Compound, Symmetry, Method, Volume per atom [Å3/atom]
AgPd₂H₂, I4/mmm, DFT (r2SCAN), 10